First-principles data

r²SCAN+rVV10 predicts that the reaction PH3(g) → PH2* + H* (dissociative adsorption) at the two atoms of one dimer (bare Si and bare Si) on clean Si0.25Ge0.75(001)-2×1 (2.51 nm² cell) (remark: one random arrangement of the alloy) has a bond distance of the new P-Si bond in the product state of 2.27 Å and a bond distance of the new H-Si bond in the product state of 1.49 Å.

r²SCAN+rVV10 gives the reaction PH2C(CH3)3(g) → PHC(CH3)3* + H* (dissociative adsorption) at neighbouring atoms of two dimers in one row (bare Si and bare Si) on hydrogen-passivated (2×1) reconstruction of the silicon (001) surface, outside the reaction site (2.36 nm² cell) a bond distance of the new P-Si bond in the product state of 2.26 Å and a bond distance of the new H-Si bond in the product state of 1.49 Å.